[r²SCAN+rVV10] pristine surface of amorphous InGaZnO4, Pt atom (bonded to 8 C) of intact adsorbed Pt(MeCp)Me3, surface concentration Γ = 0.86 nm⁻² (remark: one small patch, and a learned potential made the glass): minimum Pt–C bond length = 2.04 Å, longest Pt-C bond distance = 2.38 Å, vertical position with respect to the top non-H surface atom prior to adsorption = 2.8 Å
[r²SCAN+rVV10] adsorbate-free Ir(111), Pt atom (bonded to 6 C) of intact adsorbed Pt(MeCp)Me3, surface concentration Γ = 0.98 nm⁻²: minimum Pt–C bond length = 2.03 Å, longest Pt-C bond distance = 2.50 Å, vertical position with respect to the top non-H surface atom prior to adsorption = 4.5 Å
[r²SCAN+rVV10] adsorbate-free Mo(110), Pt atom (bonded to 3 C, and to 3 Mo of the surface) of intact adsorbed Pt(MeCp)Me3, surface concentration Γ = 0.89 nm⁻² (remark: partly dissociated, with a bond stretched by over 18%): minimum Pt–C bond length = 2.10 Å, longest Pt-C bond distance = 2.12 Å, shortest Pt(adsorbate)–Mo(surface) bond length = 2.66 Å, largest Pt(adsorbate)–Mo(surface) bond distance = 2.70 Å, vertical position with respect to the top non-H surface atom prior to adsorption = 2.1 Å